Simulation summary

- GaSb, antimony vacancies, charge +1, no free-carrier scattering, 1e20 defects/cm³: r²SCAN + T-matrix and Boltzmann transport (remark: this method missed its lab check on dopants that give free carriers; the defect's scattering is probably a little low; a lower structure may have been missed; this charge state may not be the stable one) mean phonon-defect scattering rate τ⁻¹ at a frequency of 0.5 THz 0.71 ns⁻¹, mean phonon-defect scattering rate τ⁻¹ at a frequency of 1 THz 22 ns⁻¹, mean phonon-defect scattering rate τ⁻¹ at a frequency of 1.5 THz 99 ns⁻¹, mean phonon-defect scattering rate τ⁻¹ at a frequency of 2 THz 110 ns⁻¹, mean phonon-defect scattering rate τ⁻¹ at a frequency of 3 THz 120 ns⁻¹